Calculated properties

We ran r2SCAN+U on FeGa₇(BAs₄O₁₆)(AsO₄)₅ (C2, #5) and found that its bulk modulus is 40 GPa. We ran r2SCAN+rVV10 on Cd₃ZnTe₄ (P3m1, #156) and found that its density is 5.75 g/cm³, its energy above competing phases is 20 meV/atom and its cohesive energy is 2.46 eV/atom. When InVF₃ (Pm-3m, #221) is calculated with r2SCAN+rVV10 (remark: or more), the density-of-states mass of the holes is 50.00 mₑ. When RbSm₃Hf₄Sb₂Te₂O₂₄ (P-3, #147) is calculated with DFT-r2SCAN (remark: 4f moments left out), the net magnetic moment is 0.00 μB per atom.